Compound  Symmetry  Case  Theory  Remark  Result
Zr2NbSe6  -  As_Se (next to 1 Nb and 2 Zr) in a sheet, substituted fraction x = 1/18  rev-vdW-DF2  doubtful: it includes the strain energy of another functional's geometry  substitutional energy 1.32 eV
W3Mo3Cr2N8  P3m1  C substituting for N (site 8 of 8), 12.5% C  DFT (r2SCAN)  -  a 2.820 angstrom; c 22.33 angstrom; average distance from the dopant site to its 6 nearest neighbors 2.103 angstrom; volumetric strain based on volume per atom 0.264 %